Compound, Symmetry, System, Theory, Remark, me* [m₀]
Sr2CaSe3, Cmcm, under +3.38% shear between [001] and [010], HSE06, doubtful, 0.53